Calculated properties

## monoclinic Ni₄Si₄Ti₃ [C2/m], Va_Si× defect (9-fold site), 33 atoms per supercell, pure elements as reference
r2SCAN results
defect formation energy: 3.52 eV

## orthorhombic Cd₆SSe₂Te₃ [Pmm2], Te_Se× defect, 24 atoms per supercell, pure elements as reference
LDA results
remark: doubtful: it includes the strain energy of another functional's geometry
defect formation energy: 0.15 eV

## tetragonal Ag₃Pd₄Te [I4/mmm], Va_Pd× defect, 32 atoms per supercell, pure elements as reference
HSE06 results
remark: doubtful: it includes the strain energy of another functional's geometry
defect formation energy: 0.74 eV

## tetragonal CrGaRh₆ [P4/mmm], Va_Ga× defect, 32 atoms per supercell, pure elements as reference
PBEsol results
defect formation energy: 3.63 eV